DFT results

The reaction Mo(CO)6 → Mo(CO)5* + CO at a full inhibitor layer of 1,3-dimethylimidazol-2-ylidene (bound by IMe + H* → C5H9N2*; 0.7 per nm²) on amorphous SiO$_2$ with 4.1 OH per 100 Å² of surface (surface cell area 1.45 nm², p = 10 Pa) was studied in transition-state theory on ωB97M-V//r2SCAN+rVV10 (remark: not checked against measurements; an unconfirmed saddle; one patch of a glass that a learned potential made; the slab has a lower form; with estimated vibrations), where its Arrhenius activation energy of the surface reaction starting from the adsorbed state at 250 °C equals 1.16 eV, its common logarithm of the forward reaction rate coefficient (per second, from the adsorbed state) at 250 °C equals 1.3, its log10 of the rate constant of the reverse reaction in s⁻¹ at 250 °C equals 3.6 and its log10 of the reactive sticking probability at 250 °C equals -10.0.
Within ωB97X-D3(BJ), the oxidative addition of SiH$_2$Cl$_2$ to Ir(acac)(CO)$_2$ to form Ir(SiH$_2$Cl)(acac)Cl(CO)$_2$ in the gas phase (acac: acetylacetonate) is found to have a q(Ir) (Hirshfeld, reactant 1) of 0.09 e, a separation between the Si and Cl atoms of the second reactant's reacting bond of 2.04 Å, a Mayer bond order of the reacting Si-Cl bond in the second reactant of 1.18 and a Hirshfeld (stockholder) charge of silicon in the second reactant of 0.35 e.
Within HSE06, interstitial O near the interface of amorphous SiO2 on amorphous InGaZnO4 (6.2 Å into the amorphous InGaZnO4 from interface 2, bonded to 1 In + 1 O + 1 Zn at charge +2, bonded to 2 Ga + 1 In + 1 Zn at charge -2, Fermi level at the VBM of amorphous InGaZnO4, against O2 molecules) (remark: one site in one model; the defect moves or rebonds away from this site; not checked against measurements) is found to have a ΔH$_f$ (q = 0) of 1.29 eV.
The reaction SiH2* → SiH* + H* (decomposition of an adsorbed fragment; the group's H moves to a surface Si atom that is bonded to its site) bridging neighbouring atoms of two dimers in one row (Si and Si) on otherwise clean silicon(001)-2×1, strained by +1.5% in-plane (A = 2.44 nm² per surface cell) was studied in r2SCAN+rVV10 (remark: a bare dimer is flat rather than buckled in some state; on this stretched face a flat dimer may be lower), where its ZPVE correction to the activation barrier equals -0.10 eV.
An inhibitor layer of methanesulfonic acid (bound by MeSO3H → CH3SO3* + ½ H2) on bare ruthenium(0001) (1.57 nm² slab cell, inhibitor loading 0.6 molecules/nm²) was studied in r2SCAN+rVV10, where its mean d_O-Ru at the adsorbate-surface interface equals 2.20 Å, its mean Bader charge of the largest adsorbed fragment of a molecule equals -0.65 e and its change in surface dipole moment per simulation cell from the uninhibited surface (positive when its positive end faces outward) equals 0.68 e Å.
ZnCl2 adsorbed on Rh(111) was studied in detailed balance with unit sticking on optB88-vdW//rev-vdW-DF2 (remark: the same calculation in rev-vdW-DF2 missed its lab check on binding energies; some starts fell apart, so it may be short-lived), where its log10(k$_{des}$/s⁻¹) at 200 °C equals -4.2, its log10(k$_{des}$/s⁻¹) at 300 °C equals -0.8 and its log10(k$_{des}$/s⁻¹) at 400 °C equals 1.6.
gaseous ZrCl4(OMe2) (name: tetrachloro(dimethyl ether)zirconium) was studied in ωB97M-V without VV10//ωB97X-D3(BJ), where its electric dipole moment equals 5.67 D.
Within RPBE, C on S's site next to a vacancy of S in 2H-MoS2 (space group P63/mmc) (2H polytype, at the measured lattice, charge -2, C3v symmetry, local vibrational mode: the highest of 2, 2-fold degenerate) is found to have a harmonic frequency of 696 cm-1.
(2,4-dimethylpentadienyl)(ethylcyclopentadienyl)ruthenium adsorbed on β-Si3N4(0001) with 6.0 NH2 and 6.0 NH per nm² (coverage 0.67 per nm², intact) was studied in r2SCAN+rVV10 (remark: not checked against measurements), where its E$_{ads}$ (negative for stable adsorption) equals -0.73 eV.
a free-standing (100) film of 6 cation layers cut from antipolar orthorhombic (Pbca) HfO2 (indexed on a 10.0 × 5.2 × 5.0 Å cell, in-plane lattice relaxed, with areas as cut, bare) was studied in r2SCAN+rVV10 (remark: not checked against measurements; the k-mesh can miss a band edge), where its electron affinity (EA) based on the bulk conduction band edge, averaged over the top and bottom surfaces equals 3.14 eV.
Within r2SCAN with semicore states, a Ga atom (bonded to 4 O at 1.84 to 1.88 Å) in amorphous In-Ga-Zn oxide (In:Ga:Zn = 4:2:3) (defect-free, quenched sample 2) (remark: such values missed their lab check; a learned potential made the glass) is found to have a NQCC C_Q for Ga-71 of -9.2 MHz.
Within HSE06 on r2SCAN geometries, a Ga atom (bonded to 4 O; 2.38 Å from the defect) at interstitial H (charge -1; as a hydroxyl; nearest metals Ga at 2.4 Å, In at 2.5 Å, Zn at 2.7 Å, In at 2.9 Å and In at 3.0 Å) in amorphous InGaZnO4 of low density (4.75 g/cm³) (remark: such values missed their lab check; a learned potential made the glass; metals trap two of the electrons, and in HSE06 such forms are almost never as stable as charge +1; the sign means little, as η is near 1) is found to have a NQCC C_Q for Ga-71 of 20.4 MHz.
the gas-phase dissociative ionization e⁻ + SbCl2I → SbClI + Cl⁺ + 2 e⁻ was studied in PBE0-D3(BJ)//ωB97X-D3(BJ) (remark: not checked against measurements), where its 0 K thermochemical threshold energy equals 16.24 eV.
Within LAK, YCuIn (space group P$\bar{6}$2m) (after r2SCAN structural relaxation) is found to have a Fermi velocity averaged over the Fermi surface of 5.86 ×10⁵ m/s.
Within LAK + Boltzmann transport with a constant mean free path, polarite (PdBi) (r2SCAN cell and atomic positions, with c > a > b) (remark: the same calculation in r2SCAN missed its lab check) is found to have an initial slope dρ_H/dB of the ordinary Hall resistivity for B ∥ a at 295 K (negative if electron-like) of 0.236 ×10⁻¹⁰ m³/C, a low-field ordinary Hall constant at 295 K for a field applied along the b direction (positive if hole-like) of 2.29 ×10⁻¹⁰ m³/C, an ordinary weak-field Hall coefficient at 295 K with the field along the c axis (negative for electron-like carriers) of 0.961 ×10⁻¹⁰ m³/C and a 295 K ordinary Hall coeff. (low field, avg. over directions, − for electrons, + for holes) of 1.16 ×10⁻¹⁰ m³/C.
Within RPBE + harmonic transition-state theory on rescaled r2SCAN geometries and vibrations, H$_{\mathrm{i}}$ migration in copper (Cu) (space group Fm$\bar{3}$m) (without tunneling correction, p(H$_2$) = 1 bar, dilute limit assumed, compound formation ignored) (remark: the same calculation in r2SCAN missed its lab check on activation energies) is found to have a log10 permeability in atoms/(m·s) at 100 °C of 6.8, a log10 permeability in atoms/(m·s) at 400 °C of 12.4 and a log10 permeability in atoms/(m·s) at 800 °C of 15.1.
Within LAK with a full core hole on r2SCAN geometries, an O atom (neighbours Ga at 1.88 Å (which has 4 O), In at 2.16 Å (6 O), In at 2.25 Å (5 O), In at 2.25 Å (6 O)) in amorphous In-Ga oxide (In:Ga = 3:1) (defect-free, quenched sample 3, 1 eV broadening, energy scale calibrated to ZnO's measured peak) (remark: not checked against measurements; a learned potential made the glass) is found to have an absolute height of the 1st of 3 peaks in the oxygen K-edge absorption spectrum of 0.89 Mb, an absolute height of the 2nd of 3 peaks in the oxygen K-edge absorption spectrum of 1.11 Mb and a peak absorption cross section σ$_{peak}$ at the oxygen K edge (3rd peak out of 3) of 0.38 Mb.
Within optB88-vdW//r2SCAN+rVV10, the reaction HfCp2Me2 → Hf(C5H5)2Me* + Me* (HfCp2Me2 = bis(cyclopentadienyl)dimethylhafnium) at a full inhibitor layer of acetic acid (bound by AcOH → C2H3O2* + ½ H2; 7.4 per nm²) on bare tungsten(110) (A = 1.48 nm² per cell) (remark: not checked against measurements; from a constrained structure, not a true saddle) is found to have a transition-state energy referenced to the reactants at infinite separation of 6.52 eV, a reaction barrier from the adsorbed state of 7.15 eV and a transition-state destabilization by the inhibitor (positive if raised), inhibited minus uninhibited surface at their respective best sites of 8.08 eV.
an isolated neutral C–Cl atom pair (lowest-energy electronic solution found, vs. two non-interacting atoms) was studied in scalar-relativistic ωB97M-V (remark: not checked against measurements), where its interaction energy ΔE$_{int}$ at 1.4 Å equals -3.068 eV.
Within non-spin-polarized r2SCAN+rVV10//rev-vdW-DF2 in VASP, the reaction SiH2F* → SiHF* + H* on Mo3Si(110) (remark: the same calculation in rev-vdW-DF2 missed its lab check; these minima needn't be the lowest) is found to have an E$_a$ (forward, from the last local minimum before the TS) of 0.123 eV and a transition-state energy relative to the local minimum just after it on the reaction path of 0.038 eV.
Within r2SCAN, (B, Y)-codoped w-AlN with B on 12.5% and Y on 12.5% of cation sites (zero stress, one Al$_{36}$B$_6$Y$_6$N$_{48}$ special quasirandom structure (SQS)) is found to have a static dielectric constant perpendicular to c at fixed strain of 9.90 and a static relative permittivity ε$_r$ along c at constant strain of 11.22.
Within ωB97M-V/SMD//B3LYP-D4, the second transition state in the aqueous oxidation of the Si-Si bond of SiH2(OH)-Si(SiH3)2GeH3 (a cluster model of SiGe) by HO2⁻ (3 further explicit waters, etchant at 1 mol/L, multistep oxidation; at this point: Si-O forms, Si-Si breaks, O-O breaks and H transfer) is found to have a Wiberg bond index of the Si–Si bond to the leaving group of 0.60, an IAO charge on the central Si atom of 1.09 e and an IAO charge q(Si) of the leaving atom of -0.18 e.
Within rev-vdW-DF2, the reaction COOH* → CO* + OH* on Mo(110) (remark: not checked against measurements) is found to have a reaction energy with each species adsorbed separately of -1.19 eV.
the third transition state in the aqueous cleavage of the Si-N bond of SiH-NH at a corner of the cage Si4(NH)6, whose other corners bear H (a cluster model of silicon nitride) by F⁻ (3 further explicit waters, etchant at 1 mol/L, associative path; at this point: Si-N breaks) was studied in B3LYP-D4/C-PCM, where its Si–N distance to the leaving group equals 2.504 Å and its magnitude of the imaginary wavenumber equals 106 cm-1.
the gas-phase dissociative ionization e⁻ + InMe(NCO) → InMe⁺ + NCO + 2 e⁻ was studied in r2SCAN-D4//ωB97X-D3(BJ) (remark: not checked against measurements), where its 0 K thermochemical threshold energy equals 9.97 eV.
Si$_2$H$_6$/C54-TiSi$_2$(111) (Si termination, Br precoverage 8.8 nm⁻²) (in-plane cell area 1.36 nm²) was studied in optB88-vdW//rev-vdW-DF2 (remark: the same calculation in rev-vdW-DF2 missed its lab check on clean surfaces; the surface itself rearranges; an adsorbed state may be short-lived; the layer has a lower arrangement that the search missed; may include a further rebuilding of the surface; the layer is metastable; it binds differently on the clean surface), where its change in adsorption energy relative to the clean surface (positive = weaker binding) equals 0.08 eV.
Within rev-vdW-DF2//r2SCAN+rVV10, the reaction GaMe3 → C3H8Ga* + H* (by C-H scission, on the surface's metal atoms; GaMe3 = trimethylgallium) on bare TiN(100) (1.16 nm² cell) (remark: not checked against measurements) is found to have an energy change of reaction from isolated reactants to adsorbed products of -0.05 eV.
near-interfacial oxygen vacancy in the Al$_2$O$_3$/GaN(0001) system (0.8 Å into the amorphous Al2O3 from interface 1, the Ga face, (0001), of GaN against Al2O3, total charge +1, reaction: H in the O vacancy → the vacancy + H on a nearby anion) was studied in HSE06 (remark: one path at one site in one model; not checked against measurements), where its activation barrier in the forward direction equals 2.41 eV.
Ga_W in free-standing monolayer 2H-WSe$_2$ was studied in HSE06 (remark: the spin is unsure; such sites, shapes and spins missed their lab check), where its net spin polarization N_↑ − N_↓ in the +1 charge state equals 2 μ_B, its net spin polarization N_↑ − N_↓ in the 0 charge state equals 3 μ_B and its net spin polarization N_↑ − N_↓ in the -1 charge state equals 2 μ_B.
Sc-doped wurtzite AlN with Sc on 27.1% of cation sites ((0001) epitaxial film, biaxial strain of -1%, alloy modelled by one Al$_{35}$Sc$_{13}$N$_{48}$ SQS, spatially uniform P reversal passing through hexagonal BN-like layers) was studied in PBEsol (remark: the same calculation in r2SCAN+rVV10 missed its lab check; real films switch at far lower fields), where its homogeneous-switching coercive field from the path's steepest slope, forward equals 27.5 MV/cm and its intrinsic coercive field for backward switching, from the steepest slope of the energy path equals 27.3 MV/cm.
the gas-phase dissociative ionization e⁻ + GaMe2(NMe3) → GaMe2⁺ + NMe3 + 2 e⁻ was studied in B2GP-PLYP-D3(BJ)//ωB97X-D3(BJ) (remark: not checked against measurements), where its 0 K thermochemical threshold energy equals 6.67 eV.
an isolated pair of neutral Rb and Ta atoms (lowest electronic state found, relative to the separate atoms) was studied in scalar-relativistic CCSD(T) (remark: not checked against measurements; lacks spin-orbit coupling, which matters here), where its interaction energy ΔE$_{int}$ at 1.8 Å equals 9.386 eV, its interaction energy ΔE$_{int}$ at 2.4 Å equals 0.985 eV, its interaction energy ΔE$_{int}$ at 2.6 Å equals 0.252 eV and its interaction energy ΔE$_{int}$ at 2.8 Å equals -0.194 eV.